With HSE, we obtain for Sn substituting for Ge in Ti5Ge3 (P-31m) (1 in 18) a substitution energy of 1.29 eV.